Q: What does PET-OMAD-S (machine-learned potential) give for YSc2AlN4 [C2/m, No. 12]?
A: The incompressibility is 189 GPa.

Q: What does r²SCAN give for an isolated sheet of AlIn5Te3Se3?
A: The average nearest-neighbor distance is 2.662 Å, the thickness d from the bottommost to the topmost atom is 5.728 Å, the unit-cell edge length a is 4.138 Å, the lattice parameter b is 21.43 Å, the mean separation ⟨d⟩ between indium and its 4 closest neighbors is 2.771 Å and the mean separation ⟨d⟩ between aluminum and its 4 closest neighbors is 2.533 Å.

When Fe (bcc, Im-3m) is measured, the mean surface energy is 2.1 J/m².
Task: estimate the LDA result for a (111) slab of Fe (iron) [Fm-3m, No. 225] (film thickness 3.9 Å) (remark: doubtful).
Answer: surface energy 3.23 J/m^2

Q: What does MACE-MPA-0 (machine-learned potential) give for a neutral Mg vacancy (6-fold site) in Mg2Ti3O8 [P63mc] (26-atom cell, from the pure elements)?
A: The energy of formation is 8.19 eV.

Q: What does optB88-vdW give for a sheet of WAsBr [P63mc] (1 layer) (remark: doubtful: it includes the strain energy of another functional's geometry)?
A: The enthalpy of formation is 0.02 eV/atom.

Q: What does PBE give for rhombohedral bismuth [R-3m, No. 166] (remark: doubtful)?
A: The mean density of states in a window of roughly ±0.2 eV centred on E_F is 0.081 states/eV per atom.

Task: estimate the PBEsol result for a Mn substitutional on Fe (next to 4 Co, 4 Ni and 4 Pt) in Fe2Co3PtNi2 [Pmmm, No. 47] (x_Mn = 12.5%).
Answer: unit-cell edge length a 3.587 Å, lattice parameter b 3.594 Å, lattice parameter c 7.011 Å, ⟨d⟩ from the doped site to its 12 NNs 2.570 Å and change in average atomic volume 0.245 %

Q: What does r²SCAN give for a (100) slab of MgCd2S3 [Pmn21, No. 31] (film thickness 6.1 Å)?
A: The calculated lowest direct bandgap is 2.648 eV.